Crystal & Symmetry & Case & Method & Remark & Result \\
\hline
Au$_4$Y$_4$SiGe$_3$ & Cm, monoclinic & +1.2% biaxial strain in the (010) plane & r2SCAN meta-GGA & - & DOS within ~0.4 eV of E$_F$ 0.383 states/eV per atom; E$_{strain}$ 2.663 meV atom⁻¹; mean in-plane stress σ$_∥$ (positive = tensile) 1.715 GPa \\
Pt2RuNiSi4 & Pm & - & MACE-MPA-0 (machine-learned potential) & - & volume 14.2 A^3/atom \\
Al$_5$Ni$_2$RuTi$_2$ & P4/mmm, tetragonal & - & N12 & - & theoretical electronic band gap 0.00 eV \\
CdRh$_6$Ir & P4/mmm, tetragonal & - & TM & doubtful: the average over energy may be far from the value at the Fermi level itself, and can even change the other way & DOS within ~0.2 eV of E$_F$ 1.040 states/eV per atom \\
Al$_5$Ni$_2$RuCo$_2$ & P4mm, tetragonal & -3% uniaxial strain along [001] & DFT-LDA & - & total magnetic moment per atom 0.01 μ_B/atom \\
PdCo$_6$Rh & P$\bar{6}$m2, hexagonal & - & AM05 & - & DOS within ~0.2 eV of E$_F$ 0.731 states/eV per atom; spin polarization near the Fermi level -47.40 %; largest on-site spin moment 1.722 μB \\
Sn$_3$Pb$_4$S$_6$Se & Cm, monoclinic & - & r2SCAN meta-GGA & - & volume 26.6 A^3/atom \\
NiPd$_5$Ge$_4$ & Pm, monoclinic & +1.5% uniaxial strain along [100] & GGA-PBEsol & - & volume 15.2 A^3/atom \\
Sr$_3$Ga$_3$Ge$_2$TaO$_{14}$ & P321, trigonal & +1% biaxial strain in the (0001) plane & GGA-PBEsol & - & E$_{strain}$ 1.273 meV atom⁻¹; mean in-plane stress σ$_∥$ (positive = tensile) 1.494 GPa \\
Zn$_2$HgMgTe$_4$ & Amm2, orthorhombic & - & EV93 & - & directionally averaged hole effective mass (harmonic mean) 0.204 m0 \\
Ag$_3$Ni$_4$Co & Cmmm, orthorhombic & - & TASK & - & DOS within ~0.2 eV of E$_F$ 0.851 states/eV per atom; spin polarization near the Fermi level -71.62 %; largest on-site spin moment 2.224 μB \\
Ag$_2$BrI & P4/mmm, tetragonal & on the lattice of Na2BrI & HSE06 hybrid DFT & - & theoretical minimum direct band gap 3.094 eV \\